DFT results

| formula | symmetry | method | result |
|---|---|---|---|
| La3BS6 | Cmc2_1 | r²SCAN | hydrostatic pressure coefficient of the energy gap -30.8 meV/GPa; calculated derivative of the band gap with respect to ln V 1.90 eV; calculated logarithmic volume derivative of the minimum direct bandgap 1.79 eV; modulus of hydrostatic compression 61.7 GPa |
| CaNiNb2N4 | Cmcm | r²SCAN | nickel 3d occupation number per atom 8.5; occupied Ni 3d band center relative to the Fermi level -2.73 eV; niobium 4d occupation number per atom 3.2; occupied Nb 4d band center relative to the Fermi level -4.51 eV; nitrogen 2p occupation number per atom 4.2; occupied N 2p band center relative to the Fermi level -4.55 eV |
| RhPdIn2 | P4/mmm | r²SCAN | mean Bader atomic volume of rhodium 18.3 Å^3; mean Bader atomic volume of palladium 18.3 Å^3; mean Bader atomic volume of indium 15.6 Å^3 |
| Ba8Sb5I | I-4 | HSE06 | calculated direct gap E_g^dir 1.50 eV; bandgap calculated with spin–orbit coupling (SOC) 1.32 eV; calculated min. direct gap (incl. SOC) 1.32 eV |
| BaMg10Al2 | Fmmm | r²SCAN | spectral width of the hyperbolic regime 0.00 eV; interband ε_2 averaged over 800–2500 nm 67 |
| Cu3NpBr8 | R-3m | r2SCAN+rVV10 | local magnetic moment on Cu -0.23 μ_B; local magnetic moment on Np 3.02 μ_B |
| ScRu2Al10 | Cmcm | r²SCAN | mean Bader effective charge Q_B of Sc 1.53 e; mean Bader effective charge Q_B of Ru -5.74 e; mean Bader effective charge Q_B of Al 1.00 e |
| CsCeScS5 | Cmcm | r2SCAN+rVV10 | mean Bader effective charge Q_B of Cs 0.82 e; mean Bader effective charge Q_B of Ce 1.93 e; mean Bader effective charge Q_B of Sc 1.88 e; mean Bader effective charge Q_B of S -0.93 e |